With HSE12s, we obtain for the (010) surface of La3Pt2Ge4 in C2/m (4.3 Å film) an electronic density of states near the Fermi level (within about 0.2 eV) of 0.622 states/eV per atom.